Simulation summary

compound, space group, functional, remark, formation energy [eV/atom], experimental value
AgCuAl2Se4, I-4, HSE06, -, -0.78, -
ZrTiBSe, "R3m, #160", HSE06, doubtful: it includes the strain energy of another functional's geometry, -1.08, -
Fe₃GaAl₂, "P4/mmm, #123", LDA, -, -0.38, -
Nb₃MoRu₂, "P4/mmm, #123", SCAN, -, -0.24, -
Ga₄P₂AsSb, "P3m1, #156", PET-OMat-S (machine-learned potential), -, -0.27, -
P₄O₂S₂TeSe, "Cm, #8", rVV10, -, -0.40, -
CuAuTe₂, "P3m1, #156", OFR2, -, 0.01, -
LiFeF6, P312, PBEsol, -, -2.11, -
ZrNb₂Si₂, "P4/mbm, #127", PBEsol, -, -0.81, -
ZrV₂C₂, "Immm, #71", r2SCAN+D3(BJ), -, -0.78, -
Te₂As₂S, "R3̄m, #166", PET-OMat-S+D3(BJ) (machine-learned potential), -, -0.09, -
Ag₃PO₄, "P3̄m1, #164", r2SCAN, doubtful: it includes the strain energy of another functional's geometry, -1.22, "Ag3PO4 (cubic, P-43n): formation enthalpy = -990 kJ/mol (298 K)"
Ba₂As, "Fm3̄m, #225", rSCAN, -, -1.06, -
Li₂TeBr₆, "R3̄, #148", rVV10, -, -1.18, -
Cd2HgIn3Sb3S3, Cm, r2SCAN, -, -0.39, -
Mg₂PtSi, "P6₃/mmc, #194", SevenNet-0 (machine-learned potential), -, -0.60, -
KIn₄I₅, "I4/m, #87", r2SCAN, -, -0.86, -
In2GaAl2P5, R3m, PET-MAD-S 1.6 (machine-learned potential), -, -0.52, -
Al₄GeSnO₁₀, "Amm2, #38", SevenNet-0+D3(BJ) (machine-learned potential), -, -2.56, -
VSi, "P2₁3, #198", rev-vdW-DF2, -, -0.39, -
Mo₂Sn₃Sb, "Fmm2, #42", LDA, -, -0.01, -
Ga3B2As4Sb, Cm, PBEsol, -, 0.01, -
Pt2Mo-type MoNi₂, -, r2SCAN+rVV10, -, -0.05, -
WMoIrRu, "Pmmm, #47", PBEsol, -, -0.14, -
Cu₂Sb, "P4/nmm, #129", r2SCAN, -, 0.03, formation enthalpy = -2.75 kcal/mol
Ca₄SnAs, "P4/mmm, #123", optB88-vdW, -, -0.85, -
BaAl₂S₂Se₂, "Cccm, #66", PET-OMAD-S (machine-learned potential), -, -1.38, -
Au₂In, "I4/mmm, #139", HSE06, doubtful: it includes the strain energy of another functional's geometry, -0.17, -
Al₄AsN₃, "P3m1, #156", LDA, -, -1.30, -
Mg₃Pt₂PdGa₃, "P6̄2m, #189", PBEsol, -, -0.66, -
AuZn₂AlTe₄, "I4̄2m, #121", PET-OMat-S (machine-learned potential), -, -0.39, -
Li₂Cd₂PBi, "R3m, #160", SevenNet-l3i5 (machine-learned potential), -, -0.32, -